crystal	symmetry	functional	average volume per atom [Å³/atom]
Ba₈AuP₅	I-4, no. 82	r2SCAN+rVV10	33.1
YAgSeS	R-3m, no. 166	DFT (r2SCAN)	23.3
Li₃Tl₂RhO₆	C2/m, no. 12	DFT (r2SCAN)	11.3
La₄YCu₅	P4/mmm, no. 123	DFT (r2SCAN)	23.5
Li₄Ra₃P₄	Immm, no. 71	DFT (r2SCAN)	24.4
CeI₂Br	P2₁/m, no. 11	r2SCAN+U	37.1
Be₂Cm₂GeO₇	P-42₁m, no. 113	DFT (r2SCAN)	11.6
La₃Al₄	Immm, no. 71	DFT (r2SCAN)	28.2
V₃O₅F	P-1, no. 2	r2SCAN+U	10.3
Heusler Ru₂NbGa	Fm-3m, no. 225	DFT (r2SCAN)	14.6
YHf₂Pt₂	I4/mmm, no. 139	DFT (r2SCAN)	22.3
RbFeU₂S₄	Cmcm, no. 63	DFT (r2SCAN)	24.1